Simulation summary

La2IrCuSb4 (P-4m2) / PET-OMat-S (machine-learned potential) (remark: without LO-TO splitting) / top optical phonon 178 cm⁻¹
tetragonal LuScO2Br2 (P4mm, tetragonal), ε_biax = -3.6% in the (001) plane / PBE+D3(BJ) (remark: without LO-TO splitting) / top optical phonon 640 cm⁻¹